Simulation summary

Calculations on wurtzite-derived Zn2SbN3 in Cmc21 with r2SCAN meta-GGA yield an incompressibility of 148 GPa. With r2SCAN meta-GGA, we obtain for Ni9ReNb2 in C2/m an incompressibility of 246 GPa.